[PET-OMat-S (machine-learned potential)] Ru3Co2Rh3 (Pmm2): atomic volume = 13.2 Å³ per atom
[DFT (PBEsol)] Ru2HfGe2 (I4/mmm): density of states within about 0.2 eV of the Fermi energy = 0.372 states/eV per atom
[B1WC] Cd3CaO4 (Cmmm), -0.5% biaxial strain in the (001) plane: calculated bandgap energy = 1.36 eV
[DFT (PBEsol)] YRuIr (Imma) (remark: doubtful: the average over energy may be far from the value at the Fermi level itself, and can even change the other way): density of states within about 0.2 eV of the Fermi energy = 0.952 states/eV per atom
[DFT-LDA] CsTlAu2I4 (I222), on the lattice of RbTlAu2I4: calculated direct band gap = 1.961 eV
[WC] B2 NiMn (Pm-3m), [001] axis strained uniaxially by -2%: density of states within about 0.2 eV of the Fermi energy = 0.774 states/eV per atom, average Fermi velocity = 3.299 10⁵ m/s, spin polarization near E_F = -60.54 %, highest spin moment of any atom = 3.326 μ_B
[DFT (PBEsol)] WAlF6 (Fm-3m): atomic volume = 14.3 Å³ per atom
[rVV10] C2CuN2Se2 (P21/c), keeping the C2HgN2Se2 lattice: magnetization M = 0.06 μB per atom
[revTPSS] Cs5AuO2Te (P4/mmm), ε = +1.5% along [001], all other strain components zero (remark: doubtful): directionally averaged hole effective mass (harmonic mean) = 1.923 m_0
[HISS] UCo4Al (F-43m): atomic volume = 12.4 Å³ per atom
[r2SCAN meta-GGA] Yb3InC (Pm-3m) (remark: doubtful: two programs disagree under PBEsol): atomic volume = 24.7 Å³ per atom
[DFT-LDA] L12 TiCo3 (Pm-3m), -1.5% biaxial strain in the (110) plane: magnetization M = 0.00 μB per atom
[DFT (PBEsol)] CsKUBr6 (F-43m), +1.5% isotropic strain within the (111) plane: magnetization M = 0.22 μB per atom
[r2SCAN meta-GGA] Cs2AuAs (Cmcm): formation energy = -0.63 eV/atom
[SOGGA11] orthorhombic copper germanide, [100] axis strained uniaxially by -2%: density of states within about 0.2 eV of the Fermi energy = 0.284 states/eV per atom
[DFT (PBEsol)] Mg3VNi4 (R-3m), [11-20] axis strained uniaxially by -0.8%: density of states within about 0.2 eV of the Fermi energy = 0.801 states/eV per atom, strain energy per atom = 0.367 meV atom⁻¹, σ (uniaxial, tension positive) = -1.088 GPa
[OFR2] Ca3V2O7 (I4/mmm): formation energy = -2.90 eV/atom
[r2SCAN meta-GGA] Sn7Se5Te2 (R-3m): lattice parameter a = 4.330 angstrom, unit-cell parameter c = 74.06 angstrom, density ρ = 6.135 g/cc, mean distance to the closest neighbouring atom = 3.048 angstrom, minimum first-shell coordination distance d_min of Te = 3.153 angstrom, maximum distance from Te to its first-shell neighbors = 3.154 angstrom
[DFT (PBEsol)] Ba2Ag4InSi3 (P-4m2): density of states within about 0.2 eV of the Fermi energy = 0.482 states/eV per atom, polycrystalline shear modulus in the Voigt-Reuss-Hill approximation = 33.09 GPa, Young's modulus E in the Hill approximation = 85.79 GPa, single-crystal elastic constant C11 = 116.7 GPa, single-crystal elastic constant C12 = 33.65 GPa, single-crystal elastic constant C13 = 56.64 GPa
[DFT-LDA] MgH12TeO9 (R3) (remark: doubtful: it includes the strain energy of another functional's geometry): formation energy = -1.48 eV/atom
[r2SCAN meta-GGA] Cs2CrClBr5 (I4mm), -1.2% isotropic strain within the (001) plane: lattice parameter a = 7.139 angstrom, unit-cell parameter c = 11.61 angstrom, density ρ = 4.224 g/cc, mean distance to the closest neighbouring atom = 2.707 angstrom, minimum first-shell coordination distance d_min of Cr = 2.340 angstrom, maximum distance from Cr to its first-shell neighbors = 2.524 angstrom
[DFT-LDA] CdBr3 (C2): directionally averaged hole effective mass (harmonic mean) = 1.881 m_0
[B1WC] C6H18AlCl3N2 (Pnma), [100] axis strained uniaxially by -1%: calculated direct band gap = 7.380 eV
[DFT (PBEsol)] TaVO4 (Pmn21): atomic volume = 11.0 Å³ per atom
[MACE-MPA-0 (machine-learned potential)] LuSc2ZnN (P4/mmm): min. optical phonon freq. at Γ (imag. as negative) = 98.68 cm^-1
[PBEsol+SOC] MgVCo4Ga2 (P4/mmm): magnetization M = 0.13 μB per atom
[N12] PdAu2In4 (R-3m): atomic volume = 22.3 Å³ per atom
[PET-OMat-S (machine-learned potential)] LiSmPd2P2 (P-3m1): min. optical phonon freq. at Γ (imag. as negative) = 95.58 cm^-1
[PBE0] Ca2HfTiO6 (I4/m), at 3 GPa: calculated direct band gap = 5.387 eV
[DFT-LDA] ordered Mg0.5Zn0.5Se (P-6m2), [0001] axis strained uniaxially by +2%: atomic volume = 23.1 Å³ per atom
[DFT (PBEsol)] Mn2NiMoO6 (R3), at 4 gigapascals (remark: doubtful): calculated bandgap energy = 0.00 eV
[r2SCAN meta-GGA] W5Ge (Cmmm), on the lattice of V5Ge: mean distance to the closest neighbouring atom = 2.569 angstrom, mean distance between the W site and its first-shell neighbors = 2.745 angstrom